Computed values

When an inhibitor layer of pyrrole (bound by pyrrole → C4H4N* + ½ H2) on clean (111) facet of Cu (0.7 molecules per nm² in a 1.48 nm² surface cell) is calculated with r2SCAN+rVV10, the fraction of surface area covered by the molecules' vdW spheres is 0.19, the D_max of the openings in the layer is 8.8 Å and the mean height of the topmost atoms of the molecules above the surface is 2.6 Å.
When an O atom (bonded to 1 In, 1 Ga and 1 Zn; to 2 In, 1 Ga and 1 Zn without the defect; 2.57 Å from the defect) at an O vacancy holding one H (charge -1; as H on metal; the missing O was bonded to 3 In and 1 Ga; nearest metals Ga at 2.0 Å, Ga at 2.2 Å, In at 2.3 Å, In at 2.3 Å and In at 2.9 Å) in glassy InGaZnO₄ is calculated with DFT (r2SCAN) (remark: not checked against measurements; a learned potential made the glass; metals trap two of the electrons, and in HSE06 such forms are almost never as stable as charge +1; includes a lasting rearrangement of the glass; without the cell's charged background, about 0.2 eV higher per unit of positive charge; with the core hole its sign may differ), the ΔE_B(O 1s, initial state) with respect to the pristine-film O average is -0.33 eV and the initial-state contribution to the O 1s binding energy shift, referenced to the same atom with no defect present is -0.62 eV.
When the reaction Mo(PhEt)2* → Mo(cyclo[C(CHCH3)CHCHCHCHCH])(PhEt)* + H* on Mo(110) precovered with 9.1 O per nm² (1.75 nm² cell, PhEt: ethylbenzene) is calculated with rev-vdW-DF2 (remark: this method missed its lab check on clean surfaces' barriers; it binds differently on the clean surface; the clean surface's cell may differ in width), the TS energy shift, covered minus clean surface, gas-referenced is 0.76 eV.
We ran HSE06 on r2SCAN geometries on an In atom (bonded to 5 O at 2.00 to 2.22 Å) in amorphous InGaZnO_x (In/Ga/Zn molar ratio 2/2/1) (non-defective cell, melt-quench realization 1) (remark: such values missed their lab check, which had only other elements; a learned potential made the glass) and found that its nuclear quadrupole interaction constant C_Q(¹¹⁵In) is 235 MHz.
We ran hybrid DFT (HSE06) on wurtzite Al0.75Sc0.25N with Be on 4.17% of the cation sites and O on 4.17% of the anion sites (stress-free, one quasi-random Al34Sc12Be2N46O2 cell) (remark: not checked against measurements) and found that its unit-cell edge length a is 3.222 Å and its cell parameter c is 4.965 Å.
When the reaction SiFI2* → SiFI* + I* on Si-terminated NbSi2(10-12) is calculated with harmonic transition-state theory on r2SCAN+rVV10//rev-vdW-DF2 (remark: the same calculation in rev-vdW-DF2 missed its lab check on barriers; the saddle has no imaginary mode on a rigid slab; the barrier may be too low, as DFT didn't follow the whole path), the log10 of the forward rate coefficient in s⁻¹ at 200 °C is 12.3, the log10 of the forward rate coefficient in s⁻¹ at 300 °C is 12.3, the log10 of the forward rate coefficient in s⁻¹ at 400 °C is 12.3 and the log₁₀(k_−1/s⁻¹), reverse step, per site with θ = 1 for each reacting adsorbate, T = 300 °C is 7.2.
We ran DFT (LDA) on monoclinic P21/c ZrO₂ with 12.5% cation-site Dy doping and 3.12% of O sites vacant for charge compensation (no applied stress, one SQS realization with cell contents Zr₂₈Dy₄O₆₂) (remark: not checked against measurements) and found that its minimum pseudocubic lattice parameter is 5.134 Å, its median of the three pseudocubic lattice parameters is 5.191 Å and its max(a_pc, b_pc, c_pc) is 5.275 Å.
We ran DD-PBE0 on HSE06 geometries on a Cd_Si center in Si (charge -1, spin 1/2, about Cs symmetry, nucleus: Si with 3 Si at 2.32 to 2.35 Å and 1 Cd at 2.49 Å, 4.07 Å from the atom with the most spin, mean of 2 alike) (remark: sensitive to the k-mesh) and found that its atomic spin population (Voronoi partitioning) is 0.043 electrons.
When vacancy-compensated Mg-doped Pca2₁ HfO₂, Mg on 3.12% of cation sites and vacancies on 1.56% of O sites ((111) layer strained biaxially by -1%, random alloy modelled by a single Hf₃₁MgO₆₃ SQS, no domain walls, long axis as 1 and polarization direction as 3, fluorite taken as the nonpolar reference) is calculated with r2SCAN+rVV10 (remark: not checked against measurements), the elastic constant C11 is 418 GPa, the elastic constant C22 is 412 GPa, the elastic constant C33 is 406 GPa, the elastic constant C23 is 138 GPa, the elastic constant C13 is 129 GPa and the elastic constant C12 is 165 GPa.
We ran ωB97M-V//ωB97X-D3(BJ) on the gas-phase reaction e + B₂(OH)₄ → HOB(OH)B(O)OH⁺ + H + 2e with rearrangement of the fragment ion (parent molecule: tetrahydroxydiboron) (remark: not checked against measurements) and found that its 0 K thermochemical threshold energy is 9.38 eV.
We ran optB88-vdW//rev-vdW-DF2 on NBN* → BN* + N* on Ru(10-15) (remark: the same calculation in rev-vdW-DF2 missed its lab check; the barrier may be too low, as DFT didn't follow the whole path) and found that its activation energy (E_a) relative to the adsorbed reactant state is 1.18 eV.
We ran r2SCAN-D4//PBE0-D3(BJ) on the gas-phase reaction Ti(C5Me5)Cl3 → Ti(C5Me5)Cl2 + Cl and found that its bond dissociation enthalpy at 298 K is 393.7 kJ mol⁻¹.
We ran optB88-vdW//rev-vdW-DF2 on the reaction Ta(N(CH3)2)(NH2)* → Ta(N(CH3)2)(NH)* + H* on N-terminated ε-TaN(10-11) (remark: this method puts whole depositions too far uphill) and found that its reaction energy E_rxn, non-interacting separate adsorbates is -0.99 eV.
We ran r2SCAN+rVV10 on a free-standing (001) film of 6 cation layers cut from polar orthorhombic (Pca21) ZrO2 (polar axis c, 1×2 cell, with 2 × (OH⁻ added on the positive face and H⁺ added on the negative face), doped with 2 N for O and 1 O vacancy per 53 Å² cell, dopants in the middle layers) (remark: not checked against measurements; the doped film is only metastable; sensitive to the arrangement of H; the k-mesh can miss a band edge) and found that its ionization potential (IP) on the positive-polarization side is 5.58 eV, its VBM depth below the vacuum level of the negative polar face is 4.49 eV, its EA of the positively polarized surface is 2.96 eV, its E_ea (negatively polarised face) is 1.87 eV and its calculated band gap (counting any surface states) is 2.62 eV.
We ran DFT-PBEsol on a single NbOCl₂ sheet adopting the NbOI₂ crystal structure (biaxially strained by +2%, initialized in a polar state and then relaxed) (remark: not checked against measurements) and found that its 2D stress along the metal-oxygen chain axis (positive if tensile) is 1.97 N/m and its 2D stress along the halogen-bridged axis (positive if tensile) is 1.42 N/m.
When NH₃-induced Si-Br cleavage in Si(SiH₃)₃-Br (halogen-etched Si cluster model, aqueous) (associative pathway, 3 additional explicit waters, etchant concentration 1 mol/L) is calculated with ωB97M-V/SMD//B3LYP-D4 (remark: this method missed its lab check; no saddle was found, so a constrained structure stands in for it), the ΔE(TS2, Si–Br cleavage) relative to separated reactants is -38.6 kJ mol⁻¹.